Calculated properties

When C on N's site next to Zn on Al's site in wurtzite AlN (P63mc) (charge 0, atom: Zn with 3 N at 1.96 Å and 1 C at 2.24 Å, part of the defect) is calculated with r2SCAN ΔSCF (remark: such values missed their lab check, which had only other elements; the ground state's spin is unsure), the core-level Zn 2p binding-energy shift (relative to Zn on Al's site at charge -1) is 1.34 eV, the initial-state part of the Zn 2p shift (relative to Zn on Al's site at charge -1) is 2.03 eV and the final-state (screening) part of the Zn 2p shift (relative to Zn on Al's site at charge -1) is -0.69 eV. When a Zn atom (neighbours O at 1.91, 1.94, 1.98 and 2.14 Å; nearest metal Ga at 2.76 Å; 2.2 Å from the defect) at interstitial H (charge +1; as a hydroxyl; nearest metals Zn at 2.2 Å, Zn at 2.5 Å, Ga at 2.7 Å, Zn at 2.7 Å and Ga at 2.8 Å) in non-crystalline Ga-Zn oxide of metal composition Ga:Zn = 1:1 is calculated with HSE06 ΔSCF on r2SCAN geometries (remark: not checked against measurements; a learned potential made the glass; includes a lasting rearrangement of the glass; without the cell's charged background, about 0.2 eV higher per unit of positive charge), the core-level Zn 2p binding-energy shift (relative to its element's mean in the defect-free film) is 0.25 eV.